Simulation summary

With PBEsol, we obtain for YNbO4 [P2/c] (input structure: Pc, No. 7) a ΔE relative to P2/c of 0.00 meV per atom.
With MACE-MPA-0 (machine-learned potential), we obtain for Ca6CP2Te [P4/mmm] a formation energy per atom of -0.38 eV atom⁻¹.
With vdW-DF2, we obtain for double perovskite Ba2CoMoO6 a magnetization M of 0.30 Bohr magnetons per atom.
With PBEsol, we obtain for Al3PAs2 [P3m1] a bulk modulus B of 76 GPa.